Calculated properties

Formula  Symmetry  System  Method  Calculated band gap [eV]  measured
tetragonal bismuth oxychloride  P4/nmm  two-dimensional (2D) nanosheet, thickness of 2 layers  PBEsol+D3(BJ)  2.55  bulk BiOCl (P4/nmm): band gap 3.2 eV (indirect)